## PdAuAl2 (Pmn2_1, orthorhombic)
r²SCAN results
cell volume per atom: 16 Å³/atom

## VPdS2 (P-6m2, hexagonal), neutral vacancy on the Pd sublattice, 36-atom supercell, elemental reference states
vdW-DF2 results
remark: doubtful: it includes the strain energy of another functional's geometry
E_form: 0.6 eV